Calculated properties

Compound & Symmetry & Theory & Result \\
\hline
intermetallic AlPdGa & P-6m2 & WC & formation energy -0.36 eV/atom \\
TaTiSi2As2 & P4mm & DFT (r2SCAN) & volume 15.9 Å³/atom \\